Calculated properties

Task: estimate the PET-OMat-S (machine-learned potential) result for Al₄Cu₄WTa₃ (Cm, No. 8).
Answer: shear modulus (Hill average) 99.18 GPa, Young's modulus (Hill average) 248.9 GPa and Poisson's ratio (Hill average) 0.255

Q: What does MACE-MPA-0 (machine-learned potential) give for In₄V (Im3̄m, No. 229)?
A: The shear modulus (Hill average) is 31.19 GPa, the Young's modulus (Hill average) is 78.37 GPa, the elastic constant C11 is 91.57 GPa, the elastic constant C12 is 34.59 GPa, the elastic constant C44 is 33.14 GPa and the highest zone-centre vibration of the computed cell is 232.3 cm⁻¹.